{"formula": "bare NiSi(010) surface, indexed in Pnma with b as the shortest axis", "case": "bis(ethylcyclopentadienyl)ruthenium adsorbed on a full inhibitor layer of (dimethylamino)trimethylsilane (bound by SiMe3(NMe2) → SiC5H14N* + ½ H2; 0.9 per nm²), 1.13 nm² cell", "xc": "r2SCAN+rVV10", "remark": "the slab has a lower form", "shortest hydrogen–nickel distance, from the molecule to the surface [Å]": 2.29, "vertical position of the precursor's Ru atom relative to the topmost non-hydrogen atom of the unperturbed layer, positive above [Å]": 0.0, "Bader net charge of the adsorbate [e]": -0.09}